Calculated properties

| formula | symmetry | functional | remark | result |
|---|---|---|---|---|
| trigonal Mo2O3 | P-31c, no. 163 | r2SCAN+U | - | largest atomic moment 1.72 μB; magnetisation 0.00 T; lead of parallel spins over the best other order -288 meV per magnetic atom |
| trigonal InGe2O6 | P-31m, no. 162 | r2SCAN+rVV10 | - | largest atomic moment 0.37 μB; magnetisation 0.00 T; lead of parallel spins over the best other order -6 meV per magnetic atom |
| trigonal OsK2F6 | P-3m1, no. 164 | r2SCAN+rVV10 | the magnetic order is undecided | largest atomic moment 1.03 μB; magnetisation 0.00 T; lead of parallel spins over the best other order -1 meV per magnetic atom |
| CoFe4Te4 | Pmm2 | r2SCAN | - | largest atomic moment 3.07 μB; magnetisation 0.00 T; lead of parallel spins over the best other order -116 meV per magnetic atom |
| monoclinic Cr3Fe2Ag4Li3O16 | Cm, no. 8 | r2SCAN+U | the magnetic order is undecided | largest atomic moment 3.76 μB; magnetisation 0.04 T; lead of parallel spins over the best other order -152.2 meV per magnetic atom |
| triclinic Co5CaO10 | P-1, no. 2 | r2SCAN+U | - | largest atomic moment 0.96 μB; magnetisation 0.00 T |
| tetragonal InFeLi2O4 | I-4m2, no. 119 | r2SCAN+U | - | largest atomic moment 3.96 μB; magnetisation 0.00 T; lead of parallel spins over the best other order -174 meV per magnetic atom |
| monoclinic TiMn2O6 | C2/m, no. 12 | r2SCAN+U | - | largest atomic moment 2.66 μB; magnetisation 0.00 T; lead of parallel spins over the best other order -3 meV per magnetic atom |